crystal; system; method; Si-H distance at the transition state (a bond that the reaction breaks) [Å]; lower bound on the transition state's imaginary frequency [cm-1]
clean Al(111); reaction SiHMe3 → SiMe3* + H* (dissociative adsorption), periodic surface cell, 1.10 nm²; r2SCAN+rVV10; 1.89; 581